First-principles data

gas-phase reaction In(acac)3 + HF → InF(acac)2 + Hacac, acac: acetylacetonato by PBE0-D3(BJ) => transition-state imaginary wavenumber (magnitude) 125 1/cm, d(F-H) of the breaking bond in the transition state 1.201 Å, d(In-O) of the breaking bond in the transition state 2.791 Å, transition-state O-H bond length (bond being formed) 1.124 Å, transition-state In-F bond length (bond being formed) 2.175 Å
amorphous InGaZnO4 of low density (4.75 g/cm³), Ga atom (bonded to 4 O at 1.84 to 1.86 Å), defect-free, quenched sample 1 by r2SCAN meta-GGA (remark: such values missed their lab check; a learned potential made the glass) => C_Q (e²qQ/h) of ⁷¹Ga 17.0 MHz, η (EFG) 0.23
missing O atom near the interface of SiO2 with 4H-SiC(11-20), site in the amorphous SiO2 film, 0.6 Å off interface 2, bonds to 1 carbon and 1 silicon by HSE06 hybrid DFT (remark: one site in one model) => total spin magnetization in charge state +2 0.00 Bohr magnetons, shortest C–Si separation across the vacancy, charge state +2 3.79 Å
4H-carborundum, complex of an interstitial F atom and N at the C position (F_i–N_C), 4H, k site of the C sublattice, charge state +1 with S = 1/2, near-Cs symmetry by HSE06 hybrid DFT (remark: this charge is never the stable one) => total spin population on the C atoms 0.24 electrons, total spin population on the F atoms 0.08 electrons, total spin population on the N atoms 0.65 electrons, total spin population on the Si atoms 0.03 electrons
bare (111)-oriented gold surface, ordered monolayer of the phosphonic acid C6H7O3P (R-PO(OH)2 → RPO3H* + ½ H2, R = phenyl), coverage 4.58 molecules nm⁻², 2 per surface cell by BEEF-vdW on rev-vdW-DF2 geometries (remark: not checked against measurements; without the herringbone reconstruction) => average reaction energy per adsorbate (uncoated surface and gas as reference, negative = favourable) -0.26 eV, work function of the bare surface 5.38 eV
gas-phase ion-pair dissociation e⁻ + InF2(NH2) → InF(NH2)⁺ + F⁻ + e⁻ by CCSD(T)//ωB97X-D3(BJ) (remark: not checked against measurements) => reaction threshold energy from thermochemistry at 0 K 9.11 eV
Fe–Tc pair (neutral atoms, isolated), lowest state found, referenced to the free atoms by scalar-relativistic LDA (remark: not checked against measurements) => pair interaction energy at an interatomic distance of 0.6 Å 980.1 eV, pair interaction energy at an interatomic distance of 0.7 Å 524.5 eV, pair interaction energy at an interatomic distance of 0.8 Å 289.3 eV, pair interaction energy at an interatomic distance of 0.9 Å 164.4 eV, pair interaction energy at an interatomic distance of 1 Å 94.35 eV, pair interaction energy at an interatomic distance of 1.1 Å 53.07 eV
the reactant complex of the gas-phase reaction Zr(N(CH3)2)4 + Si(OH)(NH2)3 → Zr(OSi(NH2)3)(N(CH3)2)3 + HN(CH3)2, singlet; second reactant: a molecular model of a silanol on nitride; surface modeled: silicon nitride by PW6B95-D3(BJ)//ωB97X-D3(BJ) (remark: not checked against measurements) => H − H(separated reactants) at 298 K -63.3 kJ mol⁻¹
K–Hf pair (neutral atoms, isolated), lowest-energy state found, separate α and β spatial orbitals by scalar-relativistic r²SCAN => difference between the numbers of majority- and minority-spin electrons at 1.3 Å 3, difference between the numbers of majority- and minority-spin electrons at 1.4 Å 3, difference between the numbers of majority- and minority-spin electrons at 1.5 Å 3, difference between the numbers of majority- and minority-spin electrons at 1.6 Å 3, difference between the numbers of majority- and minority-spin electrons at 1.8 Å 3, difference between the numbers of majority- and minority-spin electrons at 2 Å 3
SiBr3Cl on Si-terminated NbSi2(10-12) by detailed balance with unit sticking on rev-vdW-DF2 (remark: this method missed its lab check on binding energies) => log₁₀ of the desorption rate coefficient in s⁻¹ at 200 °C 12.3, log₁₀ of the desorption rate coefficient in s⁻¹ at 300 °C 13.0, log₁₀ of the desorption rate coefficient in s⁻¹ at 400 °C 13.5
2×1 reconstruction of the clean Si(001) surface, reaction Si3H8(g) → SiH(SiH3)2* + H* (dissociative adsorption) at neighbouring atoms of two dimers in one row (bare Ge and bare Ge), A = 2.36 nm² per surface cell by rev-vdW-DF2//r²SCAN+rVV10 (remark: r2SCAN+rVV10 missed its lab check on barriers; a state with two lone dangling bonds may have a lower, spin-polarized form) => activation barrier relative to the adsorbed state 0.52 eV, apparent activation energy (TS relative to the separated reactants) -0.15 eV, reverse reaction barrier 1.31 eV, overall reaction barrier, maximum energy rise from any state to a subsequent state 0.52 eV
amorphous multicomponent oxide with In, Ga and Zn cations in a mole ratio of 2:1:2, O atom (bonded to 1 In and 3 Zn; 1.67 Å from the defect) at interstitial H (charge +1; as a hydroxyl; nearest metals Zn at 2.5 Å, Zn at 2.5 Å, Zn at 2.5 Å, In at 2.6 Å and In at 2.7 Å) by LAK on r²SCAN geometries (remark: such values missed their lab check; a learned potential made the glass; the structure isn't a minimum in HSE06) => ¹⁷O quadrupole coupling constant (C_Q) -2.13 MHz
SiC* → C* + Si* on the Al-terminated (110) surface of Al3Ti by RPBE//rev-vdW-DF2 (remark: not checked against measurements) => energy of reaction with all species adsorbed separately 0.63 eV
gas-phase dissociative ionization e⁻ + ZrCl2(OEt) → ZrCl(OEt) + Cl⁺ + 2 e⁻ by r²SCAN-D4//ωB97X-D3(BJ) (remark: not checked against measurements; a ground state's spin is unsure) => reaction threshold energy from thermochemistry at 0 K 18.42 eV
InF3(01-12) surface, ligand transfer F* + HCl → Cl* + HF, which hands Cl to a top In atom (originally bonded to 6 F), surface area of 1.17 nm² per cell by rev-vdW-DF2//r²SCAN+rVV10 (remark: not checked against measurements) => adsorption energy of the unreacted molecule (negative = exothermic) -0.30 eV, reaction energy from the separated reactants to the separated products -0.35 eV, energy change from the separated reactants to the products as adsorbed, desorption not included -0.96 eV, ΔE_des of the gaseous product 0.62 eV
gas-phase ion-pair formation e⁻ + RhMeCl → RhMe⁺ + Cl⁻ + e⁻ by CCSD(T)//ωB97X-D3(BJ) (remark: not checked against measurements; spin-contaminated) => reaction threshold energy from thermochemistry at 0 K 7.65 eV
bare Ru(0001), reaction Ru(dmbd)(CO)3 → C9H9O3Ru* + H* (by C-H scission; Ru(dmbd)(CO)3 = tricarbonyl(2,3-dimethylbutadiene)ruthenium) at a full inhibitor layer of acetic acid (bound by AcOH → C2H3O2* + ½ H2; 7.6 per nm²), 1.57 nm² cell by optB88-vdW//r²SCAN+rVV10 (remark: not checked against measurements; from a constrained structure, not a true saddle; the inhibitors move aside, over an unknown barrier) => apparent barrier (transition state vs. separated reactants) 4.83 eV, activation energy from the adsorbed state 5.40 eV, change in transition-state energy due to the inhibitor (inhibited − uninhibited, most favorable site on each) 7.70 eV
dissociation of adsorbed Ta(HBr)NBr4 to adsorbed TaNBr4 and HBr on N-terminated ε-TaN(10-11) by rev-vdW-DF2 (remark: this method missed its lab check; the barrier may be too low, as DFT didn't follow the whole path) => E_TS − E_IS, with the adsorbed reactant as initial state 0.07 eV
Ti (P63/mmc), extrinsic stacking fault on (0001) by PBEsol on r²SCAN geometries (remark: not checked against measurements) => planar fault energy 441 mJ/m²
clean Si(001)-2×1, with its top two layers of Ge, neutral Sn atom on Si's site, 2.36 nm² cell by rev-vdW-DF2//r²SCAN+rVV10 (remark: r2SCAN+rVV10 missed its lab check) => energy change on moving the atom from the ninth to the third layer, between dimer rows -0.32 eV, E_seg, 9th → 4th layer, between dimer rows (negative if favorable) -0.16 eV, E(layer 4, under a dimer row) − E(layer 9) -0.02 eV, segregation energy from the ninth to the sixth atomic layer, negative if favourable -0.04 eV
5-layer stack of MoS2 in AbA BcB CbC BcB AbA stacking, bottom-up stacking notation, uppercase anions by r²SCAN+rVV10 (remark: not checked against measurements) => conduction band edge at K with respect to the vacuum level above the slab -4.383 eV, CBM weight on layer 1 from the bottom 50 %, CBM weight on layer 2 from the bottom 0.00 %, CBM weight on layer 3 from the bottom 0.00 %, CBM weight on layer 4 from the bottom 0.00 %, CBM weight on layer 5 from the bottom 50 %
bilayer of a-SiO2 on top of a-InGaZnO4, model's 2 O atoms bonded to three Ga in the amorphous InGaZnO4 in a stack by PBEsol on HSE06 geometries (remark: atoms' shifts narrowly missed their lab check; one small model of the interface) => mean initial-state O 1s binding energy shift relative to the average in the amorphous InGaZnO4 interior 0.35 eV, lowest initial-state shift ΔE_B of the O 1s level relative to its mean in the interior of the amorphous InGaZnO4 0.31 eV, O 1s ΔBE_max (initial state, vs. a-InGaZnO4 interior mean) 0.39 eV
aqueous cleavage of the B-N bond of B(OH)2-NHBH2 (a cluster model of boron nitride) by OH⁻, 3 additional explicit water molecules, 1 M etchant, associative mechanism by ωB97M-V/C-PCM//B3LYP-D4 (remark: this method missed its lab check) => Gibbs free energy barrier at 25 °C (largest rise from the reactants or any preceding minimum) 90.1 kJ mol⁻¹, log₁₀(k_TST/s⁻¹) per bond (25 °C, [etchant] = 1 M) -3.0
rutile TiO2 (P42/mnm), interstitial Ni by HSE06 hybrid DFT (remark: a lower state may be missing; less sure for a partly filled d or f shell; the host's gap is unsure; this method missed its lab check) => transition level (+4/+3) above E_v 0.82 eV, transition level (+4/+3) below E_c 2.58 eV, triple donor level (+3/+2) above E_v 1.45 eV, triple donor level (+3/+2) below E_c 1.96 eV